First-principles data

We ran HSE06@PBE on zinc blende BeSe [F-43m] (uniaxially strained by +1% along [110]) and found that its calculated band gap Eg is 3.4 eV. As measured, unstrained BeSe (F-43m) has a band gap of 4.0 eV. We ran r2SCAN on TaNbMo2P4 [Amm2] and found that its electronic DOS in a window of about ±0.2 eV centered on the Fermi energy is 0.453 states/eV per atom. We ran PBEsol on CsRbPtI6 [F-43m] (remark: doubtful) and found that its harmonic mean of the directional hole effective masses is 0.729 m₀. When ZnAl2O4 spinel (+1.2% (001) biaxial strain) is calculated with r2SCAN, the D_calc is 4.566 g/cm^3, the mean nearest-neighbor separation is 1.911 Å, the minimum first-shell coordination distance d_min of Zn is 1.958 Å, the maximum first-shell bond length around zinc is 1.958 Å and the lattice strain Δd/d0 of the (001) planes is -1.285 %. As measured, unstrained ZnAl2O4 (spinel, Fd-3m) has a density of 4.57 g/cm³ (natural mineral, specific gravity). We ran RPBE on ordered AlAs0.5Sb0.5 [R3m] and found that its calculated minimum direct band gap is 0.601 eV. When NaLiI6O16 [P-4] (-0.8% (100) biaxial strain) is calculated with r2SCAN+D3(BJ)-ATM (remark: doubtful: the cells may differ in a second way, such as a distortion that only some of them made, so their differences needn't come from the stated change), the harmonic mean of the directional hole effective masses is 3.387 m₀. When Bi2SbTe3 [P-3m1] is calculated with r2SCAN+rVV10 (remark: doubtful), the electronic DOS in a window of about ±0.2 eV centered on the Fermi energy is 0.601 states/eV per atom. We ran LDA on NbZrTi2Si8 [Amm2] and found that its calculated band gap Eg is 0.0 eV. We ran LDA on shandite-type Co3In2S2 (remark: doubtful: it includes the strain energy of another functional's geometry) and found that its formation energy from the elements is -0.5 eV per atom. We ran PBE on Ni2GeAs [Pmmn] and found that its maximum local spin moment is 0.000 μB. When Ga3N2Sb [P3m1] is calculated with PBE, the D_calc is 5.857 g/cm^3, the mean nearest-neighbor separation is 2.104 Å, the a-axis lattice constant is 3.205 Å, the length of lattice vector c is 11.44 Å and the mean bond length between the N site and its 4 nearest neighbours is 1.975 Å. When GaAl5N6 [P3m1] is calculated with PET-MAD-S 1.6+D3(BJ) (machine-learned potential), the atomic volume is 10 A^3/atom. We ran rev-vdW-DF2 on CoI2 [P-3m1] (at 1 GPa) and found that its ΔV/V0 is -3.510 %. When LiGaMo2O8 [P-1] (-3.6% (010) biaxial strain) is calculated with r2SCAN, the total energy per atom referenced to zero strain is 11.06 meV per atom and the average in-plane stress (tensile positive) is -3.664 GPa. We ran Stillinger-Weber (force field) on ordered ZnSe0.4Te0.6 [Cm] and found that its frequency of the lowest Γ-point optical mode (negative values denote imaginary frequencies) is 69.87 cm^-1. We ran PBEsol on CoPd [Pm] and found that its total magnetic moment per atom is 1.1 μB/atom. In experiments on CoPd (Fm-3m), the saturation moment per atom is 1.16 μB (extrapolated to 0 K and infinite field, magnetic induction). We ran PBEsol+U on a freestanding sheet of CuF2 (biaxial in-plane strain ε = -1.2%) and found that its CBM depth below vacuum is 5.9 eV. We ran PBE+D3(BJ) on carobbiite (KF) (uniaxially strained by +2% along [001]) and found that its static dielectric constant κ is 6. Experiment gives unstrained KF (NaCl type, Fm-3m) a static permittivity of 5.5 (infrared reflectivity oscillator fit). We ran r2SCAN on TaSi5C6 [P3m1] (remark: doubtful: it includes the strain energy of another functional's geometry) and found that its formation energy from the elements is -0.2 eV per atom. When HfTiNi2Si4 [Pm] (uniaxially strained by -2% along [100]) is calculated with PBE, the a-axis lattice constant is 5.800 Å, the lattice constant b is 2.944 Å, the length of lattice vector c is 6.712 Å, the D_calc is 6.608 g/cm^3, the mean nearest-neighbor separation is 2.419 Å and the minimum first-shell coordination distance d_min of Hf is 2.673 Å. When VSe [R-3m] is calculated with PBE, the D_calc is 5.889 g/cm^3, the mean nearest-neighbor separation is 2.644 Å, the a-axis lattice constant is 3.880 Å, the length of lattice vector c is 8.431 Å and the mean bond length between the Se site and its 6 nearest neighbours is 2.644 Å. When YLuO3 [P63/mmc] is calculated with PBE, the atomic volume is 15 A^3/atom. When ordered Cd0.8Hg0.2Se [Imm2] is calculated with PET-OMat-S (machine-learned potential) (remark: without LO-TO splitting), the top zone-centre optical mode is 179 cm^-1. We ran RPBE on Ti2PdNiSi2 [P21/m] (remark: doubtful: the average over energy may be far from the value at the Fermi level itself, and can even change the other way) and found that its electronic DOS in a window of about ±0.4 eV centered on the Fermi energy is 0.533 states/eV per atom.